DFT results

| Crystal | Case | Theory | Remark | O 1s XPS binding energy shift (initial-state approximation) referenced to the mean of all O sites in the defect-free film [eV] | Initial-state ΔBE(O 1s) vs. the same atom without the defect [eV] |
|---|---|---|---|---|---|
| InGaZnO₄ (amorphous, quench rate = 3 K/ps) | O atom (bonded to 2 In, 1 Ga and 1 Zn; 2.70 Å from the defect) at an O vacancy holding one H (charge -1; as H on metal; the missing O was bonded to 2 Ga and 2 Zn; nearest metals Zn at 1.3 Å, Zn at 1.6 Å, Ga at 2.3 Å, In at 2.8 Å and Ga at 3.2 Å) | r2SCAN | not checked against measurements; a learned potential made the glass; it may ionize in a larger cell; metals trap two of the electrons, and in HSE06 such forms are almost never as stable as charge +1; without the cell's charged background, about 0.2 eV higher per unit of positive charge; with the core hole its sign may differ | 0.01 | 0.04 |